First-principles data

When interstitial Fe in ZrO2 (space group P42/nmc) (in the growth that favours it most, with chemical potentials relative to the elements of 0 eV for Fe) is calculated with r²SCAN with HSE06 band edges (remark: a lower state may be missing; not checked against measurements), the defect formation energy ΔHD,q (q = +5, EF = EV) is -9.58 eV, the defect formation energy ΔHD,q (q = +4, EF = EV) is -8.24 eV, the defect formation energy ΔHD,q (q = +3, EF = EV) is -6.31 eV, the defect formation energy ΔHD,q (q = +2, EF = EV) is -3.66 eV, the defect formation energy ΔHD,q (q = +1, EF = EV) is -0.55 eV and the defect formation energy ΔHD,q (q = 0, EF = EV) is 4.28 eV.
We ran r²SCAN with HSE06 band edges on W at an interstitial site (W_i) in YAG (YAG) (space group Ia-3d, #230) (at the chemical-potential limit giving the lowest formation energy, Δμ(W) = 0 eV (elemental reference)) (remark: a lower state may be missing; an unsure finite-size correction; not checked against measurements) and found that its defect formation energy ΔHD,q (q = +6, EF = EV) is -9.37 eV, its defect formation energy ΔHD,q (q = +5, EF = EV) is -7.98 eV, its defect formation energy ΔHD,q (q = +4, EF = EV) is -6.00 eV, its defect formation energy ΔHD,q (q = +3, EF = EV) is -2.75 eV and its defect formation energy E^f for a mid-gap Fermi level is 6.50 eV.
We ran r²SCAN with HSE06 band edges on Cu at an interstitial site (Cu_i) in bixbyite yttrium oxide (at the chemical-potential limit giving the lowest formation energy, Δμ(Cu) = 0 eV (elemental reference)) (remark: a lower state may be missing; the guest may have taken a host atom's site; not checked against measurements) and found that its defect formation energy ΔHD,q (q = -1, EF = EV) is 8.48 eV.
When Sb on Nb's site in ferroelectric LiNbO3 (space group R3c) (in the growth that favours it most, with chemical potentials relative to the elements of -0.16 eV for Sb and -4.88 eV for Nb) is calculated with r²SCAN with HSE06 band edges + a polaron self-interaction correction (remark: not checked against measurements), the defect formation energy ΔHD,q (q = +1, EF = EV) is -0.79 eV.
We ran r²SCAN+rVV10 with HSE06 band edges on W at an interstitial site (W_i) in ordered In0.75Al0.25As (space group P-43m, #215) (chemically ordered alloy, growth conditions giving the lowest formation energy, Δμ(W) = 0 eV with respect to elemental W) (remark: a lower state may be missing; an unsure finite-size correction; not checked against measurements) and found that its defect formation energy ΔHD,q (q = +4, EF = EV) is 3.43 eV.
We ran r²SCAN with HSE06 band edges on W at an interstitial site (W_i) in alpha-calcium fluoride (at the chemical-potential limit giving the lowest formation energy, Δμ(W) = 0 eV (elemental reference)) (remark: a lower state may be missing; an unsure finite-size correction; not checked against measurements) and found that its defect formation energy ΔHD,q (q = +4, EF = EV) is -11.04 eV, its defect formation energy ΔHD,q (q = +3, EF = EV) is -7.75 eV, its defect formation energy ΔHD,q (q = +2, EF = EV) is -3.30 eV and its defect formation energy E^f for a mid-gap Fermi level is 6.14 eV.
We ran r²SCAN with HSE06 band edges + a polaron self-interaction correction on Cd on Si's site in alpha-quartz SiO2 (space group P3221) (in the growth that favours it most, with chemical potentials relative to the elements of -1.67 eV for Cd and -6.86 eV for Si) (remark: not converged with the cell's size; not checked against measurements) and found that its defect formation energy ΔHD,q (q = -1, EF = EV) is 7.49 eV and its defect formation energy E^f for a mid-gap Fermi level is 3.60 eV.
We ran r²SCAN with HSE06 band edges on Si at an interstitial site (Si_i) in rutile titanium dioxide (space group P4_2/mnm, #136) (at the chemical-potential limit giving the lowest formation energy, Δμ(Si) = -1.65 eV (elemental reference)) (remark: a lower state may be missing; not checked against measurements) and found that its defect formation energy ΔHD,q (q = +4, EF = EV) is -10.87 eV and its defect formation energy E^f for a mid-gap Fermi level is -4.12 eV.
When interstitial Al in 2H-MoSe2 (space group P63/mmc) (in the growth that favours it most, with chemical potentials relative to the elements of -0.82 eV for Al) is calculated with r²SCAN+rVV10 with HSE06 band edges + a hydrogenic model with r²SCAN's band mass (remark: a lower state may be missing; not checked against measurements), the defect formation energy ΔHD,q (q = 0, EF = EV) is 3.14 eV.
We ran r²SCAN with HSE06 band edges on Sb incorporated on the Sn sublattice (Sb_Sn) in Zn2SnO4 (zinc orthostannate) (space group P4_122, #91) (best-case growth conditions for incorporation, μ_Sb = -0.35 eV and μ_Sn = -1.36 eV with the elemental standard states as zero) (remark: not checked against measurements) and found that its defect formation energy ΔHD,q (q = +1, EF = EV) is -2.77 eV and its defect formation energy E^f for a mid-gap Fermi level is -1.14 eV.
When Ge on Al's site in zinc-blende AlAs (space group F-43m) (in the growth that favours it most, with chemical potentials relative to the elements of -0.05 eV for Ge and -1.18 eV for Al) is calculated with r²SCAN with HSE06 band edges (remark: not checked against measurements), the defect formation energy ΔHD,q (q = +1, EF = EV) is -0.71 eV, the defect formation energy ΔHD,q (q = -1, EF = EV) is 3.26 eV and the defect formation energy E^f for a mid-gap Fermi level is 0.33 eV.
When F on S's site in 1T-HfS2 (space group P-3m1) (in the growth that favours it most, with chemical potentials relative to the elements of -4.73 eV for F and -1.85 eV for S) is calculated with r²SCAN+rVV10 with HSE06 band edges (remark: not checked against measurements), the defect formation energy ΔHD,q (q = +1, EF = EV) is -0.62 eV and the defect formation energy E^f for a mid-gap Fermi level is 0.31 eV.
We ran r²SCAN with HSE06 band edges on interstitial C in α-quartz GeO2 (space group P3121) (in the growth that favours it most, with chemical potentials relative to the elements of 0 eV for C) (remark: a lower state may be missing; not checked against measurements) and found that its defect formation energy ΔHD,q (q = +2, EF = EV) is -2.25 eV, its defect formation energy ΔHD,q (q = +1, EF = EV) is 0.86 eV, its defect formation energy ΔHD,q (q = 0, EF = EV) is 3.21 eV and its defect formation energy E^f for a mid-gap Fermi level is 3.21 eV.
We ran r²SCAN+rVV10 with HSE06 band edges + a hydrogenic model with r²SCAN's band mass on Sn on Sb's site in zinc-blende GaSb (space group F-43m) (in the growth that favours it most, with chemical potentials relative to the elements of 0 eV for Sn and -0.42 eV for Sb) (remark: an unsure finite-size correction; not checked against measurements) and found that its defect formation energy ΔHD,q (q = 0, EF = EV) is 0.55 eV.
When B incorporated on the Sb sublattice (B_Sb) in antimonselite (antimony selenide) (substituting at Wyckoff site 4c with 6 Se around it at a mean 2.95 Å, best-case growth environment for doping, B at -0.44 eV and Sb at -0.67 eV versus their elemental reservoirs) is calculated with r²SCAN+rVV10 with HSE06 band edges (remark: a lower state may be missing; not checked against measurements), the defect formation energy ΔHD,q (q = -1, EF = EV) is 2.54 eV and the defect formation energy ΔHD,q (q = -2, EF = EV) is 3.39 eV.
We ran r²SCAN+rVV10 with HSE06 band edges on Ga incorporated on the Sn sublattice (Ga_Sn) in tetragonal tin monoxide (best-case growth conditions for incorporation, μ_Ga = -0.97 eV and μ_Sn = 0 eV with the elemental standard states as zero) (remark: an unsure finite-size correction; not checked against measurements) and found that its defect formation energy ΔHD,q (q = -1, EF = EV) is 1.62 eV and its defect formation energy E^f for a mid-gap Fermi level is 1.49 eV.
When interstitial W in zinc-blende CdS (space group F-43m) (in the growth that favours it most, with chemical potentials relative to the elements of 0 eV for W) is calculated with r²SCAN with HSE06 band edges (remark: a lower state may be missing; not checked against measurements), the defect formation energy ΔHD,q (q = +2, EF = EV) is 1.92 eV, the defect formation energy ΔHD,q (q = +1, EF = EV) is 3.59 eV and the defect formation energy E^f for a mid-gap Fermi level is 4.02 eV.
We ran r²SCAN with HSE06 band edges on Ru at an interstitial site (Ru_i) in cuprite cuprous oxide (at the chemical-potential limit giving the lowest formation energy, Δμ(Ru) = -0.45 eV (elemental reference)) (remark: a lower state may be missing; the defect may not keep this charge in a larger cell; not checked against measurements) and found that its defect formation energy ΔHD,q (q = -2, EF = EV) is 8.06 eV and its defect formation energy ΔHD,q (q = -3, EF = EV) is 10.72 eV.
When interstitial Si in zinc-blende BP (space group F-43m) (in the growth that favours it most, with chemical potentials relative to the elements of 0 eV for Si) is calculated with r²SCAN with HSE06 band edges (remark: a lower state may be missing; an unsure finite-size correction; not checked against measurements), the defect formation energy ΔHD,q (q = +3, EF = EV) is 6.93 eV and the defect formation energy ΔHD,q (q = +2, EF = EV) is 6.84 eV.
We ran r²SCAN with HSE06 band edges on Li at an interstitial site (Li_i) in C-type dysprosium oxide (at the chemical-potential limit giving the lowest formation energy, Δμ(Li) = 0 eV (elemental reference)) (remark: a lower state may be missing; the guest's 4f shell is frozen; not checked against measurements) and found that its defect formation energy ΔHD,q (q = +1, EF = EV) is -3.70 eV, its defect formation energy ΔHD,q (q = -1, EF = EV) is 6.79 eV and its defect formation energy E^f for a mid-gap Fermi level is -0.97 eV.
We ran r²SCAN with HSE06 band edges + a polaron self-interaction correction on Al on In's site in bixbyite In2O3 (space group Ia-3) (on the 8a site with 6 O neighbours at a mean 2.18 Å, in the growth that favours it most, with chemical potentials relative to the elements of -3.66 eV for Al and -0.02 eV for In) (remark: not checked against measurements) and found that its defect formation energy ΔHD,q (q = +1, EF = EV) is 0.27 eV.
We ran r²SCAN with HSE06 band edges on C on Si's site in diamond cubic Si (space group Fd-3m) (in the growth that favours it most, with chemical potentials relative to the elements of -0.59 eV for C and 0 eV for Si) (remark: the defect may not keep this charge in a larger cell; not checked against measurements) and found that its defect formation energy ΔHD,q (q = -1, EF = EV) is 3.69 eV.
We ran r²SCAN with HSE06 band edges on As incorporated on the O sublattice (As_O) in B-niobium pentoxide (space group C2/c, #15) (occupying the 8f lattice site, whose first shell has 2 niobium atoms at 1.94 Å on average, under growth best suited to forming it, with element-referenced chemical potentials of 0 eV (arsenic) and -3.19 eV (oxygen)) (remark: a lower state may be missing; not checked against measurements) and found that its defect formation energy ΔHD,q (q = +3, EF = EV) is -6.78 eV, its defect formation energy ΔHD,q (q = +1, EF = EV) is 0.35 eV, its defect formation energy ΔHD,q (q = 0, EF = EV) is 4.25 eV and its defect formation energy ΔHD,q (q = -1, EF = EV) is 7.29 eV.
We ran r²SCAN with HSE06 band edges on Ni at an interstitial site (Ni_i) in alpha-aluminum fluoride (space group R-3c, #167) (at the chemical-potential limit giving the lowest formation energy, Δμ(Ni) = 0 eV (elemental reference)) (remark: a lower state may be missing; an unsure finite-size correction; not checked against measurements) and found that its defect formation energy ΔHD,q (q = +4, EF = EV) is -6.27 eV, its defect formation energy ΔHD,q (q = +3, EF = EV) is -7.03 eV and its defect formation energy ΔHD,q (q = +2, EF = EV) is -7.20 eV.
We ran r²SCAN with HSE06 band edges on As incorporated on the B sublattice (As_B) in BN (boron nitride) (space group F-43m, #216) (best-case growth conditions for incorporation, μ_As = 0 eV and μ_B = -1.6 eV with the elemental standard states as zero) (remark: an unsure finite-size correction; not checked against measurements) and found that its defect formation energy ΔHD,q (q = +2, EF = EV) is 2.46 eV and its defect formation energy E^f for a mid-gap Fermi level is 8.25 eV.
We ran HSE06 on N at an interstitial site (N_i) in alpha-gallium oxide (space group R-3c, #167) (chemical potentials referenced to the elemental phases) (remark: a lower state may be missing; an unsure finite-size correction; not checked against measurements) and found that its defect formation energy ΔHD,q (q = +5, EF = EV) is -4.05 eV.
We ran HSE06 on N on O's site in MgAl2O4 spinel (space group Fd-3m) (with the pure elements as reservoirs) (remark: not checked against measurements) and found that its defect formation energy ΔHD,q (q = 0, EF = EV) is 6.25 eV and its defect formation energy ΔHD,q (q = -1, EF = EV) is 8.96 eV.
We ran r²SCAN with HSE06 band edges on Rh incorporated on the Ga sublattice (Rh_Ga) in CuAu-I Ga0.5Al0.5As (ordered alloy, under the most favorable growth conditions for the defect, Δμ_Rh = -1.3 eV and Δμ_Ga = -0.68 eV relative to the elemental phases) (remark: not checked against measurements) and found that its defect formation energy ΔHD,q (q = +2, EF = EV) is 2.00 eV, its defect formation energy ΔHD,q (q = +1, EF = EV) is 2.17 eV, its defect formation energy ΔHD,q (q = 0, EF = EV) is 2.73 eV, its defect formation energy ΔHD,q (q = -1, EF = EV) is 3.66 eV, its defect formation energy ΔHD,q (q = -2, EF = EV) is 5.46 eV and its defect formation energy E^f for a mid-gap Fermi level is 2.73 eV.
We ran r²SCAN+rVV10 with HSE06 band edges on P on Se's site in As2Se3 (space group C2/m) (on the 4i site with 3 As neighbours at a mean 2.64 Å, in the growth that favours it most, with chemical potentials relative to the elements of 0 eV for P and -0.2 eV for Se) (remark: not checked against measurements) and found that its defect formation energy ΔHD,q (q = +1, EF = EV) is 0.75 eV, its defect formation energy ΔHD,q (q = -1, EF = EV) is 1.07 eV and its defect formation energy E^f for a mid-gap Fermi level is 0.54 eV.
When Ni incorporated on the Ge sublattice (Ni_Ge) in alpha-germanium selenide (best-case growth conditions for incorporation, μ_Ni = -0.59 eV and μ_Ge = 0 eV with the elemental standard states as zero) is calculated with r²SCAN+rVV10 with HSE06 band edges (remark: not checked against measurements), the defect formation energy ΔHD,q (q = 0, EF = EV) is 1.27 eV, the defect formation energy ΔHD,q (q = -1, EF = EV) is 1.94 eV, the defect formation energy ΔHD,q (q = -2, EF = EV) is 2.87 eV, the defect formation energy ΔHD,q (q = -3, EF = EV) is 4.41 eV, the defect formation energy ΔHD,q (q = -4, EF = EV) is 5.89 eV and the defect formation energy E^f for a mid-gap Fermi level is 1.26 eV.
When Ru at an interstitial site (Ru_i) in zinc-blende indium antimonide (at the chemical-potential limit giving the lowest formation energy, Δμ(Ru) = -0.41 eV (elemental reference)) is calculated with r²SCAN+rVV10 with HSE06 band edges (remark: an unsure finite-size correction; a lower state may be missing; not checked against measurements), the defect formation energy ΔHD,q (q = +3, EF = EV) is 3.63 eV and the defect formation energy ΔHD,q (q = +2, EF = EV) is 3.33 eV.
When Al at an interstitial site (Al_i) in HfO2 (hafnium oxide) (space group Pca2_1, #29) (at the chemical-potential limit giving the lowest formation energy, Δμ(Al) = -0.37 eV (elemental reference)) is calculated with r²SCAN with HSE06 band edges (remark: a lower state may be missing; not checked against measurements), the defect formation energy ΔHD,q (q = +3, EF = EV) is -8.07 eV, the defect formation energy ΔHD,q (q = +1, EF = EV) is 1.09 eV, the defect formation energy ΔHD,q (q = 0, EF = EV) is 6.07 eV, the defect formation energy ΔHD,q (q = -1, EF = EV) is 11.01 eV and the defect formation energy E^f for a mid-gap Fermi level is 1.06 eV.